DFT results

amorphous InGaZnO4 quenched at 270 K/ps, Zn atom (bonded to 3 O; to 4 O without the defect; 2.39 Å from the defect) at an O vacancy holding one H (charge +1; as H on metal; the missing O was bonded to 1 In, 1 Ga and 2 Zn; nearest metals Ga at 1.9 Å, Zn at 2.4 Å, Zn at 2.5 Å, In at 2.8 Å and Ga at 3.3 Å); LAK on r²SCAN geometries (remark: such values missed their lab check; a learned potential made the glass); ⁶⁷Zn quadrupolar coupling constant C_Q: 48.6 MHz